Calculated properties

* Ba$_{4}$SrSn$_{5}$O$_{15}$ (102) (space group P4/mmm), terminated by SnO$_{2}$ over BaO, SnO$_{2}$, BaO, SnO$_{2}$, BaO, SnO$_{2}$ and BaO: DFT-r2SCAN workfunction 5.03 eV
* Ca$_{6}$CuN (space group C2/m): r2SCAN+rVV10 layer thickness between outermost atomic planes 3.40 Å, center-to-center distance between adjacent layers in the bulk 5.69 Å, minimum interlayer atom–atom distance 3.98 Å
* Ca$_{6}$Bi$_{2}$AsP (space group P2$_{1}$/c), substitutional carbon on the bismuth site: DD-RSH-CAM E(3+/2+) - E$_{VBM}$ 0.21 eV, E$_{CBM}$ - E(3+/2+) 1.27 eV, E(0/−) - E$_{VBM}$ 1.02 eV, E$_{CBM}$ - E(0/−) 0.47 eV
* GeO (space group Pca21), Al on Ge's site: r2SCAN+rVV10 with HSE06 band edges number of unpaired electrons (q = +1) 0.00, number of unpaired electrons (q = 0) 1, number of unpaired electrons (q = -1) 0.00
* LuMoO4Br (space group P-1), (01-1) surface, ending in O over Br and Lu: DFT-r2SCAN computed surface band gap 2.28 eV
* CrRhSnO$_{6}$ (110) (space group P4$_{2}$nm), terminated by 3 O over Cr$_{2}$Rh$_{2}$Sn$_{2}$O$_{6}$: DFT-r2SCAN surface energy γ 1.15 J m-2
* Ca$_{2}$MgRuO$_{6}$ (001) (space group P2$_{1}$/c), terminated by Ca$_{2}$O$_{2}$ over 2 O and, on the other side, terminated by 2 O over MgRu: DFT-r2SCAN averaged surface energy E$_{surf}$ 1.27 J m-2, mean direction-averaged surface stress (tensile positive) 1.1 N/m
* La$_{5}$Ru$_{3}$Al$_{2}$ (100) (space group I2$_{1}$3), terminated by La over La$_{2}$Ru$_{2}$: DFT-r2SCAN workfunction 2.75 eV
* alpha-NaFeO2-type SrHfN$_{2}$, substitutional manganese on the hafnium site, Δμ at the growth limit of lowest defect ΔH$_{f}$: r2SCAN with HSE06 band edges (remark: further charges may be stable) midgap formation energy 1.91 eV
* AgCuZnSiTe$_{4}$ (space group I$\bar{4}$), substitutional fluorine on the tellurium site, Δμ at the growth limit of lowest defect ΔH$_{f}$: r2SCAN+rVV10 with HSE06 band edges formation energy at the VBM for charge state +1 1.56 eV, formation energy at the VBM for charge state -1 3.03 eV
* tetragonal SnO, substitutional sulfur on the oxygen site, Δμ at the growth limit of lowest defect ΔH$_{f}$: r2SCAN+rVV10 with HSE06 band edges midgap formation energy 1.59 eV
* C11H10Cu2I2N2S (space group P-1), O on N's site, site 2i at 0.13 0.42 0.38: r2SCAN+rVV10 with HSE06 band edges (remark: further charges may be stable) E(0/−) - E$_{VBM}$ 2.70 eV, E$_{CBM}$ - E(0/−) 0.08 eV
* zinc-blende ZnTe (space group F$\bar{4}$3m), interstitial germanium diffusion, +2 charge state: DFT-HSE06 3D migration energy barrier E$_{m}$ 1.38 eV
* ordered In$_{0.75}$Al$_{0.25}$Sb (101) (space group I$\bar{4}$2m), terminated by a half layer of In over Sb, from the bulk band edges: r2SCAN+rVV10 ionization potential (IP) 4.67 eV
* Ta2CrB2 (space group P4/mbm), (201) surface, ending in B over Ta: DFT-r2SCAN mean tensile surface stress (τ$_{11}$ + τ$_{22}$)/2 3.1 N/m
* orthorhombic Ba2YbInSe5 (barium ytterbium indium selenide) (space group Cmc21), (001) face, Se-terminated, with Ba beneath: r2SCAN+rVV10 workfunction 5.27 eV
* cation-ordered orthorhombic ZnTiN$_{2}$ (100), terminated by ZnTiN$_{2}$ over ZnTiN$_{2}$, from the bulk band edges: DFT-r2SCAN ionization potential (IP) 4.79 eV
* stannite Cu2ZnGeS4 (1 0 1) (space group I-42m, No. 121), half a plane of Zn termination above S, from the bulk band edges: DFT-HSE06 electron affinity χ 3.98 eV
* ordered Ga$_{0.25}$Al$_{0.75}$N (space group Cm), aluminum vacancy, on the 2a site, fractional coordinates 0.75, 0, 0.08: r2SCAN with HSE06 band edges number of unpaired electrons (q = -2) 1, number of unpaired electrons (q = -3) 0.00
* Tb$_{2}$Cu$_{2}$In (110) (space group P4/mbm), terminated by a half layer of Tb over Cu: DFT-r2SCAN workfunction 3.63 eV
* A-type La$_{2}$O$_{3}$, pair made of the hydrogen interstitial and an oxygen vacancy: DFT-HSE06 net spin moment at charge +3 0 μ_B, net spin moment at charge -3 2 μ_B
* C$_{10}$H$_{14}$N$_{2}$O$_{8}$P$_{2}$Zn$_{2}$ (20$\bar{1}$) (space group P2$_{1}$/c), terminated by H (out of C$_{2}$H) over O (out of CH$_{2}$O$_{2}$), H (out of HNO), P (out of CP), HO (out of ZnCH$_{3}$O), ZnCH$_{2}$ (out of ZnCH$_{3}$O), C (out of CP), NO (out of HNO), CH$_{2}$O (out of CH$_{2}$O$_{2}$), C$_{2}$H, 2 C (out of C$_{2}$H) and CH$_{2}$O$_{2}$: r2SCAN+rVV10 out-of-plane displacement of outer hydrogen atoms (positive away from the slab centre) 0.18 Å
* YCr$_{2}$Al$_{20}$ (111) (space group Fd$\bar{3}$m), terminated by Y over 3 Al and, on the other side, terminated by 3 Al over 3 Al and 6 Al: DFT-r2SCAN averaged surface energy E$_{surf}$ 1.00 J m-2, mean direction-averaged surface stress (tensile positive) 2.3 N/m
* MnRhSi (001) (space group Pnma), terminated by Mn over Si: DFT-r2SCAN surface energy γ 1.93 J m-2